According to r²SCAN ΔSCF on r²SCAN+rVV10 geometries, a Cl atom (in Cl2OW; bonded to W) of reacted WOCl4 (split into Cl2OW (on Rh) and 2 × Cl (on Rh)) on clean (111) surface of rhodium (surface coverage 1.01 nm⁻²) (remark: its lab check passed, but had no case like this; other products may be lower) has a BE(Cl 2p3/2) relative to the Fermi edge with single-line experimental calibration of 198.67 eV.
According to HSE06 ΔSCF on r²SCAN+rVV10 geometries, a Cl atom (bonded to Zr, and to 2 Hf of the surface) of intact adsorbed ZrCl4 on bare monoclinic HfO2(001) (coverage 0.95 per nm²) (remark: its lab check passed, but had no case like this; the surface is metastable, as it has a lower form; partly dissociated, with a bond stretched by over 18%; a bond of the surface opens) has a Cl 2p3/2 BE (vs. E_vac of the adsorbate-free surface, one-point calibration to experiment) of 205.06 eV.
According to r²SCAN ΔSCF on r²SCAN+rVV10 geometries, a Cl atom (bonded to 3 Co of the surface; one of 2 alike) of reacted AlMeCl2 (split into CH3Al (on Co) and 2 × Cl (on Co)) on clean (0001) surface of cobalt (surface coverage 1.19 nm⁻²) (remark: its lab check passed, but had no case like this; other products may be lower) has a BE(Cl 2p3/2) relative to the Fermi edge with single-line experimental calibration of 198.71 eV.
At the HSE06 ΔSCF on r²SCAN+rVV10 geometries level, a Cl atom (bonded to Hf; one of 4 alike) of intact adsorbed HfCl4 on α-cristobalite SiO₂(101) with a surface OCH₃ density of 4.9 nm⁻² (surface coverage 0.61 nm⁻²) (remark: its lab check passed, but had no case like this) shows a Cl 2p3/2 BE (vs. E_vac of the adsorbate-free surface, one-point calibration to experiment) of 203.01 eV.